When CsKH2F4 (space group I422, no. 97) (+2.4% biaxial strain in the (001) plane) is calculated with DFT-PBEsol, the calculated energy gap is 6.50 eV.